{"compound": "TiB2", "space_group": "P6/mmm", "system": "C bound to the B vacancy", "method": "RPBE on rescaled r²SCAN geometries", "remark": "not checked against measurements", "log10 of the vacancy-to-host-atom ratio at which half of the carbon is trapped at 100 °C": -102.4, "log10 of the vacancy-to-host-atom ratio at which half of the carbon is trapped at 400 °C": -56.5, "log10 of the vacancy-to-host-atom ratio at which half of the carbon is trapped at 800 °C": -35.2}